Computed values

As substituting for C in In2CS (space group R3m) (25% As) was studied in revPBE, where its calculated gap between filled and empty levels equals 0.000 eV.

Within PBEsol+D3, Te_Se⁰ (site 5 of 5) in Cd6Se5Te (space group P3m1) (calculated in a cell of 36 atoms) is found to have a calculated gap between filled and empty levels of 0.177 eV.

Within optB88-vdW, Bi3Sb3Se4Te5 (space group P1) is found to have a calculated gap between filled and empty levels of 0.128 eV.

Within GGA-PBE, Va_Sn⁰ in stannite Cu2CdSnSe4 (space group I-42m) (calculated in a cell of 32 atoms) is found to have a calculated gap between filled and empty levels of 0.000 eV.

Within PBE0@PBE, Si_Mg⁰ (site 1 of 2) in ordered Mg2Ge0.5Si0.5O4 (space group P3m1) (calculated in a cell of 28 atoms) is found to have a calculated gap between filled and empty levels of 2.747 eV.

In_Bi in a sheet of BiSbTe3 (1 out of 4) was studied in HSE06@PBE, where its calculated gap between filled and empty levels equals 0.861 eV.

Within GGA-PBEsol, Sn_Au⁰ in MgAgAs-type ScAuSn (calculated in a cell of 24 atoms) (remark: doubtful: the moment doesn't fit the electron count, so bands are partly filled on this k-mesh) is found to have a calculated gap between filled and empty levels of 0.000 eV.

Va_Sn⁰ (site 2 of 3) in ordered Sn0.1875Si0.3125Ge0.5 (space group P1) (calculated in a cell of 32 atoms) was studied in GGA-PBEsol, where its calculated gap between filled and empty levels equals 0.000 eV.

Within HSEsol, Ga substituting for Sn in KSnAs (space group P63mc) (1 in 8) is found to have a calculated gap between filled and empty levels of 0.131 eV, a net spin moment of the cell of 1 μB and a largest spin moment on one atom of 0.157 μB.

Within r²SCAN, Al_B⁰ in AlBN2 (space group P3m1) (36-atom supercell at -1% (0001) epitaxial strain) is found to have a calculated gap between filled and empty levels of 4.700 eV.

Within optB86b-vdW, a neutral W vacancy in hexagonal WSi2 (space group P6222) (27-atom cell) is found to have a calculated gap between filled and empty levels of 0.000 eV.

Va_Hg⁰ in beta-HgS (calculated in a cell of 32 atoms) was studied in LDA, where its calculated gap between filled and empty levels equals 0.000 eV.